Relaxed structures from a DFT study of the gas-phase oxidative addition Ru(cymene) + CH4 → RuH(cymene)(CH3); cymene: p-cymene

They can include metastable forms and fragments. Learned potentials proposed many of the starting structures.

A free molecule (11 C, 18 H and 1 Ru atoms, singlet), relaxed in ωB97X-D3(BJ):
30
pbc="F F F"
Ru 0.351 -0.567 1.205
C -0.952 0.306 2.533
H -1.167 1.375 2.358
H -1.893 -0.209 2.776
H -0.314 0.238 3.449
C 3.673 -1.076 0.692
H 3.902 -0.621 1.667
H 4.478 -0.795 -0.007
H 3.685 -2.169 0.809
C 2.339 -0.6 0.176
C 1.469 -1.472 -0.509
H 1.749 -2.516 -0.661
C 0.156 -1.027 -0.837
H -0.561 -1.742 -1.241
C -0.262 0.322 -0.585
C -1.649 0.818 -0.948
H -1.87 1.643 -0.25
C -1.632 1.383 -2.375
H -1.394 0.59 -3.103
H -2.615 1.804 -2.641
H -0.878 2.178 -2.486
C -2.74 -0.239 -0.773
H -2.652 -1.042 -1.523
H -2.687 -0.691 0.228
H -3.733 0.219 -0.904
C 0.705 1.24 -0.049
H 0.408 2.27 0.161
C 1.963 0.779 0.351
H 2.645 1.452 0.876
H -0.523 -1.853 1.608
